bare TiN(100), reaction MoF6 → MoF5* + F* at a full inhibitor layer of acetic acid (bound by AcOH → C2H3O2* + ½ H2; 5.6 per nm²), 1.78 nm² cell, gas at 10 Pa by transition-state theory on r²SCAN+rVV10 (remark: not checked against measurements; each molecule is taken to wait as the bound ion; from a constrained structure, not a true saddle; other bonds change too; the inhibitors move aside, over an unknown barrier; the top may be a constrained point on the way into the layer; with estimated vibrations) -> log10(k_−1/s⁻¹) for the reverse step at 400 °C 3.5
amorphous MoO3 with 4.1 OH per nm² (a model of molybdenum's native oxide), carrying the product of Ru(cymene)(chd) → Ru(cymene)* + chd, reaction Ru(cymene)* + H2 → RuH(cymene)* + H* (with that H on an atom that held the fragment), 1.46 nm² cell, gas at 10 Pa by transition-state theory on r²SCAN+rVV10 (remark: not checked against measurements; a lower path may exist; from a constrained structure, not a true saddle; one patch of a glass that a learned potential made; the precursor's own reaction is doubtful; with estimated vibrations) -> log10(k_−1/s⁻¹) for the reverse step at 250 °C 10.9
uncovered cubic TaN(100) in a distorted form, reaction HfCl4 → HfCl3* + Cl* at a full inhibitor layer of pyridine (bound by pyridine → C5H4N* + ½ H2; 5.2 per nm²), 1.54 nm² supercell, gas pressure 10 Pa by transition-state theory on rev-vdW-DF2//r²SCAN+rVV10 (remark: not checked against measurements; from a constrained structure, not a true saddle; the ideal slab's distortion is peculiar to this cell; the reference layer relaxed to a lower form; the top may be a constrained point on the way into the layer; with estimated vibrations) -> log10(k_−1/s⁻¹) for the reverse step at 250 °C 7.6
bare (111) face of rhodium, reaction Ru(EtCp)2 → C14H17Ru* + H* (by C-H scission; Ru(EtCp)2 = bis(ethylcyclopentadienyl)ruthenium) at a full inhibitor layer of aniline (bound by aniline → C6H6N* + ½ H2; 3.0 per nm²), 0.99 nm² supercell, gas pressure 10 Pa by transition-state theory on optB88-vdW//r²SCAN+rVV10 (remark: not checked against measurements; its electronic state is in doubt; r2SCAN+rVV10's magnetism here may be an artefact; with estimated vibrations) -> log10(k_−1/s⁻¹) for the reverse step at 250 °C 11.2, log10 of the probability of reaction per gas-surface collision at 250 °C -8.9